## a-Si-Y-B-O (cation ratio Si:Y:B = 57:30:13)
r²SCAN with HSE06's shift results
remark: a learned potential made the glass
computed Tauc gap: 6.64 eV
refractive index at 633 nm: 1.655